Calculated properties

Crystal; Space group; System; Theory; Remark; Result
CaPt2AlSi; P4/nmm; -; r2SCAN meta-GGA; -; "lattice parameter a 4.163 angstrom; cell length c 10.35 angstrom; mass density 8.987 g cm⁻³; average nearest-neighbor distance 2.595 angstrom; shortest interatomic distance 2.400 angstrom"
Ca2Au3InAl4; P-4m2; neutral V_Au defect (4-fold site), 30-atom cell; r2SCAN meta-GGA; -; "mean outward NN displacement Δr around the defect 0.117 angstrom; largest atomic shift in the host crystal 0.164 angstrom"
MnNi5Zn6; Immm; (001) slab, 5.6 Å film; DFT (PBEsol); -; magnetic moment 0.3 μB per atom
InAl4P3Sb2; R3m; Ga_In defect, 1 in 4; PET-OMAD-S (machine-learned potential); -; substitution energy -0.2 eV
Ta8Au; I4/mmm; (001) slab, 3.4 Å film; DFT (PBEsol); -; work function Φ 4.0 eV
PtSi2; Pnnm; (110) slab, 12.3 Å film; HSE06 hybrid DFT; -; work function Φ 4.6 eV
V3Ir5; Amm2; Ag_Ir defect (site 2 of 3), 1 in 20; DFT (PBEsol); -; DOS within ~0.4 eV of EF 0.830 states/eV per atom
trigonal dititanium carbide; R-3m; F_C defect, 1 in 12; r2SCAN meta-GGA; -; "lattice parameter a 3.077 angstrom; cell length c 14.46 angstrom; doped-site bond distance d_avg, averaged over the 6 nearest neighbours 2.223 angstrom; atomic volume change ΔΩ/Ω0 -0.162 %"
CaCu2Al; -; (11-20) film, about 10 Å thick, with Sn for the outermost Al; HSE06 hybrid DFT; -; DOS within ~0.2 eV of EF 0.281 states/eV per atom
Hg2Zn3S4Se; I-4m2; neutral Zn_Hg defect, 30-atom cell, from the pure elements; optB88-vdW; doubtful: it includes the strain energy of another functional's geometry; E_form -1.3 eV
Rb2TeO2F4; C2/m; (110) slab, 5.2 Å film; GW (G0W0 from r²SCAN); doubtful; theoretical lowest direct bandgap 7.594 eV
molybdenum triiodide (MoI3); Pmmn; neutral Mo_I defect (site 2 of 4), 32-atom cell, Mo-rich; MACE-MPA-0 (machine-learned potential); doubtful: it includes the strain energy of another functional's geometry; E_form 2.4 eV
Sr4CaAl9; R-3m; Ga_Al defect (site 1 of 3), 11.1% Ga; r2SCAN meta-GGA; -; "lattice parameter a 5.789 angstrom; cell length c 35.67 angstrom; doped-site bond distance d_avg, averaged over the 6 nearest neighbours 2.916 angstrom; atomic volume change ΔΩ/Ω0 -0.738 %"
MoAl5; C2/c; Sr_Mo defect, 1 in 6; HSE06 hybrid DFT; -; DOS within ~0.4 eV of EF 0.227 states/eV per atom
HfAuAg; P4/nmm; (100) surface, 5.1 Å film; TM; -; DOS within ~0.2 eV of EF 0.732 states/eV per atom
Sc2AsSe; -; (11-20) thin film, about 10 Å thick ({110} on the underlying cubic axes), with Sm for the outermost Sc; DFT (PBEsol); -; "DOS within ~0.2 eV of EF 2.218 states/eV per atom; spin polarization around the Fermi energy 90.38 %; largest local spin magnetic moment μ_spin 5.554 μB"